Simulation summary

crystal  system  functional  Wiberg index of the scissile In–As bond to the leaving group  q_IAO(central In) [e]  IAO charge on the leaving As [e]
third saddle point along the reaction path for In–As bond rupture by HF in water-solvated In(OH)2(H2O)-AsH2 (cluster model for InAs)  6 further explicit waters, etchant at 1 mol/L, a path on which the metal first binds the new group; at this point: In-As breaks  ωB97M-V/SMD//B3LYP-D4  0.10  1.58  0.13